{"formula": "ordered InP0.5As0.5", "sg": "Pm, No. 6", "case": "biaxially strained by +1% in the (001) plane", "xc": "PBEsol", "cell parameter a [Å]": 7.400, "cell length b [Å]": 4.273, "lattice parameter c [Å]": 10.30, "calculated density [g/cc]": 5.131, "average nearest-neighbor distance [Å]": 2.582, "minimum first-shell distance around In [Å]": 2.551}
{"formula": "Co4GeSi3", "sg": "R3", "case": "at 3 GPa", "xc": "PBE", "cell parameter a [Å]": 6.292, "lattice parameter c [Å]": 7.766, "calculated density [g/cc]": 7.345, "average nearest-neighbor distance [Å]": 2.325, "minimum first-shell distance around Si [Å]": 2.312, "distance from Si to its farthest first-shell neighbor [Å]": 2.786}